We ran PBEsol on r2SCAN geometries on one impact of a neutral 50 eV Ar atom on rearranged form of bare β-Si3N4(0001) (incident at 30° from the normal, on a line that passes 0.99 Å from N 1.7 Å below the top and 1.98 Å from Si 1.9 Å below the top, slab at 0 K, at the moment of the greatest force on the projectile) (remark: not checked against measurements; one trajectory, not a mean) and found that its P.E. w.r.t. the resting slab and a non-interacting projectile is 20.41 eV. We ran LC-ωPBE-D3(BJ)/SMD//B3LYP-D4 on aqueous-phase scission of the germanium–selenium bond in GeH₂(OH)-SeGeH₃ (a molecular model for GeSe) by HF (3 added explicit waters, c(etchant) = 1 mol/L, along the associative path) (remark: this method missed its lab check) and found that its Gibbs energy of activation at 25 °C taken as the largest increase from the reactants or any preceding minimum is 66.4 kJ/mol and its common logarithm of the transition-state theory (TST) rate per bond per second in 1 molar etchant at 25 °C is 1.2. We ran transition-state theory on r2SCAN+rVV10 on the etch step (*O)Si(CH3)3 + HF(g) + MeOH(g) → (*O)SiF(CH3)2 + CH3OH(g) + CH4(g) (HF replacing CH3, with MeOH as the proton's relay) on α-cristobalite SiO2(101) with 2.4 OSiMe3 and 2.4 OH per nm² (1.63 nm² cell) (remark: this method missed its lab check on barriers) and found that its log10 of the rate constant (s⁻¹) from the adsorbed state at 25 °C is -23.8, its log10 of the rate constant (s⁻¹) from the adsorbed state at 250 °C is -8.4 and its log10 of the rate constant (s⁻¹) from the adsorbed state at 600 °C is -0.2. We ran HSE06 on r2SCAN+rVV10 geometries on orthorhombic antipolar HfO₂ (space group No. 61, Pbca) containing silicon on 6.25% and tin on 6.25% of its cation sites (unstressed, disorder represented by a single Hf₂₈Si₂Sn₂O₆₄ quasirandom cell) (remark: not checked against measurements; the polar phase is strongly distorted) and found that its ΔE relative to the polar Pca2_1 phase is 41.3 meV per formula unit. We ran RPBE on r2SCAN geometries on an In interstitial in tantalum diboride (space group P6/mmm) (remark: not checked against measurements; it pushes an atom of B off its site) and found that its solution energy of In relative to bulk In is 12.27 eV. We ran r2SCAN on HSE06 geometries on Ga on Al's site next to interstitial H in alpha-Al2O3 (space group R-3c) (charge 0, spin 1/2, about C3 symmetry, nucleus: Al with 6 O at 1.85 to 1.98 Å, 3.67 Å from the atom with the most spin, mean of 3 alike, the lower in isotropic coupling's size of 2 such) (remark: this charge is never the stable one) and found that its ²⁷Al nuclear quadrupole coupling constant (NQCC) is 2.07 MHz and its atomic spin population (Voronoi partitioning) is 0.001 electrons. We ran r²SCAN on a single N atom inserted into amorphous W₂C (single-cell result, most stable binding site, local environment W 1.99, 2.00, 2.01, 2.15, 2.22 Å) (remark: a most stable site has a host atom moved to another place, and a lower one may have been missed; a learned potential made the glass) and found that its N Bader charge is -1.50 e, its N partial volume (approx.) is 8.0 Å³ and its maximum atomic displacement in the host (occurring for C) is 2.17 Å. When an interstitial H₂ molecule in 3:2:1 amorphous In-Ga-Zn oxide (ratio In:Ga:Zn) (void-adjacent site average) is calculated with HISS (remark: a learned potential made the glass; not checked against measurements), the E_mig of the lowest-barrier single jump of H₂ at q = 0 is 0.91 eV. We ran r²SCAN on Au at the Σ11 (332)[11̄0] STGB in bcc Mo (solute swapped for a Mo atom 1.9 Å from the plane of the boundary, one per 0.93 nm² of boundary area) (remark: this method missed its lab check) and found that its impurity segregation energy with respect to the substitutional position in bulk Mo (negative = attractive) is -1.10 eV. When an In atom (bonded to 5 O; 3.63 Å from the defect) at an O vacancy holding one H (charge +1; as H on metal; the missing O was bonded to 2 In and 1 Ga; nearest metals Ga at 1.9 Å, In at 2.1 Å, In at 2.2 Å, In at 3.4 Å and In at 3.6 Å) in non-crystalline In-Ga oxide of metal composition In:Ga = 2:1 is calculated with HSE06 on r2SCAN geometries (remark: such values missed their lab check, which had only other elements; a learned potential made the glass), the ¹¹⁵In NQCC (C_Q) is 324 MHz. We ran PBE0-D3(BJ)/SMD//B3LYP-D4 on the aqueous Si-Si bond oxidation reaction SiH(OH)₂-SiH₃ + H₂SO₅ (cluster model of silicon) (3 additional explicit water molecules, 1 M preassociated etchant, single-step oxidation) (remark: this method missed its lab check) and found that its Gibbs energy of activation at 25 °C taken as the largest increase from the reactants or any preceding minimum is 74.5 kJ/mol and its per-bond log10 TST rate (rate in s⁻¹) for 1 M preassociated etchant at T = 25 °C is -0.3. We ran HSE06 ΔSCF on r2SCAN+rVV10 geometries on an F atom (bonded to Xe) of intact adsorbed XeF2 on bare (001) surface of monoclinic HfO₂ (surface coverage 0.95 nm⁻²) (remark: not checked against measurements; the surface is metastable, as it has a lower form; at best metastable, as a reacted form is lower; less sure, as electrons probably drifted into a level that the hole pulls down) and found that its F 1s core-electron binding energy shift (ΔCEBE) relative to F bound to Xe in an isolated XeF₂ molecule is -0.53 eV. We ran PBEsol on r2SCAN geometries on substitutional Ta on the W site in amorphous W₅₀Si₂₀N₃₀ (unweighted average over sites) (remark: not checked against measurements; a learned potential made the glass) and found that its ΔE_sub, reference: bulk Ta, bulk W is -1.07 eV. When the transition state of the gas-phase ligand metathesis of Al(CH₃)₂Cl with SiH(CH₃)₃ yielding AlH(CH₃)₂ and SiCl(CH₃)₃ (S = 0 pathway) is calculated with ωB97X-D3(BJ), the imag. freq. (abs. value) is 163 1/cm, the Al···Si separation in the additional bonding contact between the reactants is 2.97 Å, the Mayer bond order of the additional Al–Si bond between the two reactants is 0.16 and the q_Hirshfeld (first reactant fragment) is -0.05 e. When R3m InGaZnO₄ with W substituted for 4% of the Ga atoms (4.9×10²⁰ cm⁻³) (layered crystal, Ga and Zn never sharing a layer, neutral dopant supercell, cell not relaxed after doping (undoped r2SCAN lattice), 3m site, no spin-orbit) is calculated with r²SCAN (remark: not checked against measurements; another form is close in energy, and other methods may prefer it), the Fermi velocity relative to that of the undoped band, corrected for supercell zone folding is 0.99, the band-unfolding weight on the Fermi surface is 99 %, the site-projected band weight on W (Fermi surface) is 0.4 % and the fraction of the band on the replaced host atom prior to doping, at the Fermi surface is 0.6 %. We ran r2SCAN molecular dynamics on the recoil ejection of Mg from the surface of (100) surface of MgO, initially bare, where 5.7 O per nm² are each replaced by 2 F (kick along the outward normal to Mg, 3 Mg-O and 2 Mg-F bonds to the surface, 2.27 Å below the highest atom, 1.41 nm² cell at 0 K, one trajectory at 13.92 eV recoil) and found that its Mg kinetic energy perpendicular to the surface at 5.19 fs is 13.01 eV, its Mg kinetic energy perpendicular to the surface at 10.67 fs is 10.95 eV, its Mg kinetic energy perpendicular to the surface at 15.71 fs is 8.66 eV, its Mg kinetic energy perpendicular to the surface at 22.75 fs is 5.92 eV, its Mg kinetic energy perpendicular to the surface at 31.33 fs is 3.96 eV and its Mg kinetic energy perpendicular to the surface at 39.81 fs is 2.96 eV. We ran PW6B95-D3(BJ)//ωB97X-D3(BJ) on the gas-phase abstraction Ni(Me-amd)2 + H → Ni(CH3NC(CH2)NCH3)(Me-amd) + H2 (Me-amd: N,N'-dimethylacetamidinate) (remark: the same calculation in ωB97M-V missed its lab check on transition metals' reaction enthalpies) and found that its 298 K reaction enthalpy is -33.4 kJ/mol. When the reaction CH3CH(CH3)OH* → CH3C(CH3)OH* + H* on Ir(111) precovered with 2.9 PF3 per nm² (1.03 nm² cell) is calculated with harmonic transition-state theory on optB88-vdW//rev-vdW-DF2 (remark: the same calculation in rev-vdW-DF2 missed its lab check on clean surfaces' barriers; any barrier to entering the layer is left out; may be too fast, as any rise to the separated fragments isn't counted), the log₁₀ of the reaction probability per gas-surface collision at 300 °C, without blocking by the layer is -0.3. When the Si etch reaction in which OH⁻(aq) accompanied by N(CH₃)₄⁺(aq) cleaves the Si-Si bond of the model cluster SiH₂(OH)-SiH₃ (3 extra explicit H2O, [preassociated etchant] = 1 M, associative mechanism) is calculated with r2SCAN-D4/SMD//B3LYP-D4 (remark: this method missed its lab check), the ΔG of the product complex vs. separated reactants (25 °C) is -111.6 kJ/mol. When N on O's site next to a vacancy of In in InGaZnO4 (space group P2/m) (Ga and Zn ordered in rows, charge +1, C1 symmetry, local vibrational mode: the 2nd highest of 3 found about its light atoms, an asymmetric O-N-O stretch) is calculated with PBEsol at r2SCAN's lattice (remark: its lab check passed, but had no case like this; the defect has a further local mode, which wasn't calculated), the harmonic vibrational frequency is 844 1/cm. When an O atom (bonded to 1 In, 1 Ga and 1 Zn; 2.81 Å from the defect) at an O vacancy holding one H (charge +1; as H on metal; the missing O was bonded to 1 In and 3 Zn; nearest metals Zn at 1.8 Å, Zn at 1.8 Å, Zn at 2.0 Å, In at 2.4 Å and Ga at 3.6 Å) in amorphous In-Ga-Zn oxide (In:Ga:Zn = 1:1:4) is calculated with r²SCAN (remark: not checked against measurements; a learned potential made the glass; without the cell's charged background, about 0.2 eV higher per unit of positive charge; with the core hole its sign may differ), the initial-state ΔBE(O 1s) vs. the O mean in the defect-free film is -0.30 eV and the O 1s binding energy shift in the initial-state approximation, relative to the same atom without the defect is 0.15 eV. We ran HSE06 on interstitial O near the SiO₂/Al₀.₂₅Ga₀.₇₅N interfaces on both polar faces (0.4 Å into the amorphous SiO2 from interface 2, the N face, (000-1), of Al0.25Ga0.75N against SiO2, bonded to 1 N + 1 Si at charge +1, bonded to 1 Al + 1 Ga + 1 Si at charge -2, Fermi level at the VBM of Al0.25Ga0.75N, against O2 molecules) (remark: one site in one model; includes a wider rearrangement of the stack; not checked against measurements) and found that its E_form(q = +1) is -0.83 eV. When Ge on In's site next to Mg on In's site in bixbyite In2O3 (space group Ia-3) (charge +1, spin 1/2, on the In site with 6 O at a mean 2.18 Å and the In site with 6 O at a mean 2.19 Å, about C1 symmetry, nucleus: Mg with 6 O at 2.09 to 2.28 Å, part of the defect, 2.12 Å from the atom with the most spin) is calculated with r2SCAN on HSE06 geometries (remark: a lower, rearranged state exists; the isotropic part lacks core polarization), the isotropic HFCC of magnesium-25 is 3.42 MHz and the anisotropic ²⁵Mg hyperfine coupling constant b (A∥ = a + 2b) is -0.17 MHz. When the aqueous cleavage of the Si-N bond of Si(OSi(OH)3)(OH)2-NHSiH3 (a cluster model of nitride with silica on it) by water (helped by NH3) (3 added explicit waters, c(etchant) = 1 mol/L, along the associative path) is calculated with LC-ωPBE-D3(BJ)/SMD//B3LYP-D4 (remark: this method missed its lab check; ωB97M-V's Si-N barriers are far below those from measured etch rates), the Gibbs energy of activation at 25 °C taken as the largest increase from the reactants or any preceding minimum is 55.6 kJ/mol and the common logarithm of the transition-state theory (TST) rate per bond per second in 1 molar etchant at 25 °C is 3.1.